Formula & Theory & r(Si-O), leaving ligand, reactant geometry [angstrom] & Cumulative Wiberg-Mayer bond order of the leaving ligand to the remaining fragment & Relaxed force constant of the cleaved bond, before cleavage [N/m] & net charge on the dissociating ligand in the undissociated reactant from Bader analysis [e] & Electronic dissociation energy to unrelaxed fragments [kJ/mol] \\
\hline
gas-phase reaction Si(OH)(OtBu)3 → Si(OtBu)3 + OH & PBE0-D3(BJ) & 1.639 & 0.77 & 472 & -0.82 & 568 \\
gas-phase reaction Si(OSiMe3)4 → Si(OSiMe3)3 + OSiMe3 & PBE0-D3(BJ) & 1.619 & 0.77 & 500 & -0.83 & 605 \\
gas-phase reaction Si(NMe2)(OH)3 → Si(NMe2)(OH)2 + OH & PBE0-D3(BJ) & 1.644 & 0.77 & 462 & -0.83 & 563 \\
gas-phase reaction Si(OMe)4 → Si(OMe)3 + OMe & PBE0-D3(BJ) & 1.625 & 0.77 & 496 & -0.82 & 515 \\